Simulation summary

ordered Zr0.5Ti0.5S1.5Se0.5 in No. 156, P-on-S substitution (P_S) (site 2 of 3), site fraction 1/12 by r2SCAN+D3(BJ) → lattice parameter along the a axis 3.564 Å, c 11.59 Å, mean dopant–neighbour distance over the 3 closest atoms 2.538 Å, atomic volume change ΔΩ/Ω0 -1.343 %
MoGeSi in No. 65, (1 0 0) slab, 4.6 Å slab by optB88-vdW → density of states N(E) averaged over approximately EF ± 0.2 eV 0.653 states/eV per atom
Al13Os4 in No. 2, neutral vacant Al site (Va_Al) (site 4 of 7), 34-site supercell by r2SCAN → density of states N(E) averaged over approximately EF ± 0.4 eV 0.292 states/eV per atom
Co2B in No. 140, (1 0 1) slab, 6.4 Å slab by PBE → density of states N(E) averaged over approximately EF ± 0.2 eV 1.208 states/eV per atom, spin polarization P close to the Fermi level -59.93 %, maximum atom-resolved spin moment 1.340 Bohr magnetons